PBEsol gives NaCu$_{2}$InTiSe$_{4}$ [P-42m, No. 111] (cell parameters taken from Cu$_{2}$AgInTiSe$_{4}$) a calculated electronic band gap of 0.82 eV. optB88-vdW predicts that ScPt5Sb [P4/mmm] (at 3 GPa) has a calculated electronic band gap of 0.00 eV. r2SCAN predicts that Cu$_{2}$HgSiS$_{4}$ [Pmn2$_{1}$, No. 31] has a calculated electronic band gap of 0.74 eV. HSE06 gives Ca$_{5}$Bi$_{2}$OSe [P4/mmm, No. 123] a calculated electronic band gap of 1.58 eV. r2SCAN predicts that Ga4Al2N5As [Cm] has a calculated electronic band gap of 0.00 eV. HSE06 gives Mn$_{3}$Ge [Pm-3m, No. 221] (++− spin pattern) a calculated electronic band gap of 0.00 eV. In experiments on Mn3Ge (phase not stated), the band gap is 0 eV (a metal, no gap). HSE06 gives MnCu$_{2}$Ga [P4/mmm, No. 123] (remark: not the ground state) a calculated electronic band gap of 0.00 eV. r²SCAN+D4 predicts that NaBaLaBr$_{6}$ [P3, No. 143] ((0001) plane strained biaxially by +1%, remaining dimensions unchanged) has a calculated electronic band gap of 3.56 eV.